DFT results

[r²SCAN] rock-salt ScN (Fm-3m) (remark: doubtful): elastic tensor component C11 = 419.4 GPa
[LDA] antimony sulfobromide, freestanding sheet, using the NiSBr cell parameters: D(E) averaged from about 0.2 eV below to about 0.2 eV above E_F = 0.484 states/eV per atom
[r2SCAN+D3(BJ)] WSnS4 (P-6m2): cell volume per atom = 20.1 A^3/atom
[PBE] In4GaAl2P7 (R3m, No. 160), -3% strain applied along the [11-20] axis: cell volume per atom = 23.6 A^3/atom